Task: estimate the DFT (PBE) result for Sr2HfZrO6 (P21/c) (+2.4% biaxial strain in the (001) plane).
Answer: average electron effective mass 0.64 m_e

Q: What does DFT (PBEsol) give for rhombohedral MgNiO₂ (R3̄m) (+2.4% biaxial strain in the (0001) plane)?
A: The average electron effective mass is 1.82 m_e.

Task: estimate the revPBE+D3(BJ) result for rhombohedral potassium lutetium sulfide (R3̄m).
Answer: average electron effective mass 0.51 m_e

Q: What does DFT (PBEsol) give for monoclinic LuTaCl₈ (P2) (remark: doubtful)?
A: The average electron effective mass is 2.20 m_e.

Task: estimate the GLLB-SC result for a sheet of WS2 (+0.5% biaxial strain in its plane).
Answer: average electron effective mass 0.30 m_e

Q: What does PBE+D3 give for GaAl3O6 (R3) (-2.4% biaxial strain in the (0001) plane)?
A: The average electron effective mass is 0.39 m_e.

Q: What does r2SCAN meta-GGA give for HgZn7SeTe7 (Pm)?
A: The average electron effective mass is 0.13 m_e.

Task: estimate the DFT-LDA result for LaYSc2O6 (P-3m1) (+1% biaxial strain in the (10-10) plane).
Answer: average electron effective mass 0.94 m_e